Computed values

formula & symmetry & functional & remark & net spin moment [μB/atom] \\
\hline
CsMgMnBi$_{2}$ & I-4m2 & r²SCAN & - & 0.8 \\
MgWN$_{2}$ & P2$_{1}$/m & r²SCAN & - & 0.0 \\
CuHfF$_{2}$ & P1 & r²SCAN & the magnetic order is undecided & 0.0 \\
Sr$_{2}$LaTaO$_{6}$ & P2$_{1}$ & SCAN & - & 0.0 \\
BiSbF & P1 & r2SCAN+rVV10 & - & 0.0 \\
Hf$_{6}$Ge & C2/m & r²SCAN & - & 0.0 \\
Mo$_{2}$SiO$_{5}$ & I4$_{1}$/amd & r²SCAN & - & 0.0 \\
Y$_{4}$Cu$_{2}$MnFeO$_{10}$ & Pm & r2SCAN+U & - & 0.0 \\
SiTeS$_{4}$ & P2$_{1}$/c & r2SCAN+rVV10 & - & 0.0 \\
Zr$_{2}$W$_{3}$B$_{3}$ & P2$_{1}$/m & r²SCAN & - & 0.0 \\
GeSi$_{2}$P$_{4}$ & C2 & r2SCAN+rVV10 & - & 0.0 \\
H4 Nd1 Pd3 & #225 & r2SCAN+rVV10 & 4f moments left out & 0.0 \\